Computed values

- Cd2PtO4 (Pbam), on the lattice of Ca2PtO4: revM11 calculated band gap 7.67 eV
- Ge2S3 (R-3), +1% uniaxial strain along [0001]: LDA calculated band gap 0.23 eV